Simulation summary

When Fe2 Li1 Rh4 Sn3 Ti2 [I4/mmm] (double counting: fixed, bands: pbesol, kelvin: 600) is calculated with PBEsol+DMFT at 600 K with a fixed double counting, the magnetic-ion character at the poorer band edge in DMFT, set to 0 if gapless or if a wide band determines the gap is 0.00 %.
When Ge4 Sb2 Sn3 Te10 Zn11 [I-4m2] is calculated with PBEsol, the enthalpy of formation is -0.3 eV per atom.
We ran r2SCAN on O4 Ru1 Si1 [P21] and found that its ρ_calc is 4.73 g/cm³, its formation energy with respect to competing phases is 61 meV atom⁻¹, its cohesion energy is 5.77 eV per atom and its Fermi-level density of states is 0.14 per eV per atom.
When Ir2 Rh2 Ru3 V1 [Fmmm] is calculated with r2SCAN, the cell volume per atom is 14 Å³ per atom.
We ran r2SCAN on Ga2 Mn9 Si1 Ti6 [C2221] and found that its cell volume per atom is 14 Å³ per atom.
When Ba1 F6 Mg1 V1 [P2/m] is calculated with r2SCAN+U, the cell volume per atom is 14 Å³ per atom.
When nickel ditelluride (NiTe2) [Pnnm] is calculated with r2SCAN+rVV10, the magnetic moment per atom is 0.0 μB/atom.
We ran r2SCAN+rVV10 on Cl12 Ga3 In1 Te8 [R32] and found that its K0 is 13 GPa.
When Mo1 N2 Zn1 [R3m] is calculated with r2SCAN, the cell volume per atom is 10 Å³ per atom.
When B3 Ba2 Cl1 O9 Sr3 [C2221] is calculated with r2SCAN, the ρ_calc is 4.42 g/cm³, the formation energy with respect to competing phases is 4 meV atom⁻¹ and the cohesion energy is 6.12 eV per atom.
We ran r2SCAN on Mg3Co2 [P4132] and found that its K0 is 74 GPa.
When Ni9 S4 Te2 [P321] is calculated with r2SCAN, the ρ_calc is 6.91 g/cm³, the formation energy with respect to competing phases is 28 meV atom⁻¹, the cohesion energy is 4.20 eV per atom and the Fermi-level density of states is 0.45 per eV per atom.